DFT results

[ωB97X-D3(BJ)] transition state for gas-phase ligand exchange between TiF4 and Ga(CH3)3 to give Ti(CH3)F3 and Ga(CH3)2F, reaction step 1 of 2 on the singlet potential energy surface: Ga-F distance (bond that the reaction forms) = 1.97 Å, Ga-F Mayer bond order (bond that the reaction forms) = 0.38